We ran r2SCAN meta-GGA on In on Cd's site next to P on Te's site in zinc-blende CdTe (F-43m) (charge 0) (remark: such values missed their lab check, which had only other elements) and found that its Cd 3d ΔBE (initial state, defective minus perfect crystal, 3-atom average at 3.2 Å from the defect center) is -0.18 eV, its Te 3d ΔBE (initial state, defective minus perfect crystal, 3-atom average at 3.6 Å from the defect center) is 0.24 eV, its Te 3d ΔBE (initial state, defective minus perfect crystal, 5-atom average at 4.8 Å from the defect center) is -0.06 eV, its Te 3d ΔBE (initial state, defective minus perfect crystal, 3-atom average at 5.6 Å from the defect center) is -0.08 eV and its Cd 3d ΔBE (initial state, defective minus perfect crystal, 2-atom average at 6.0 Å from the defect center) is 0.10 eV.